Simulation summary

Formula, Symmetry, Method, Density [g/cm^3], Decomposition energy (negative if stable) [meV atom⁻¹], Atomisation energy per atom [eV/atom], Electronic DOS g(EF) [per eV per atom]
ZrAl3-type Pd3In, I4/mmm, r2SCAN, 11.28, -23, 4.18, 0.19